First-principles data

We ran PET-OMAD-S (machine-learned potential) on 2H-AuAlO2 [P63/mmc] (remark: without LO-TO splitting) and found that its maximum zone-center phonon frequency (no LO-TO splitting) is 728 1/cm.
When HfV3N4 [Pmm2] (on the lattice of HfNb3N4) is calculated with r2SCAN meta-GGA (remark: doubtful), the N(E) within ~0.2 eV of EF is 0.458 states/eV per atom, the spin polarisation near the Fermi level is 18.75 % and the maximum local spin moment is 1.592 Bohr magnetons.
When ordered Ga0.75Al0.25Sb0.5As0.5 [#38] is calculated with GW (G0W0@HSE06), the calculated energy gap is 1.0 eV.
When Hf3TaAl2C2 [P3m1] is calculated with DFT (PBEsol) (remark: without LO-TO splitting), the maximum zone-center phonon frequency (no LO-TO splitting) is 637 1/cm.
We ran DFT (PBEsol) on intermetallic Ti4TaWAl6 [#12] and found that its bulk elastic modulus is 139 GPa.
When Mg2Zn3STe4 [R3m] is calculated with MACE-MPA-0+D3(BJ) (machine-learned potential), the ΔEf is -0.7 eV atom⁻¹.
We ran r2SCAN meta-GGA on CuAgB2S4 [#82] and found that its bulk elastic modulus is 110 GPa.
When intermetallic LaCoAl5 [#123] (at 1.5 GPa) is calculated with HSE06 hybrid DFT (remark: without LO-TO splitting), the maximum zone-center phonon frequency (no LO-TO splitting) is 395 1/cm.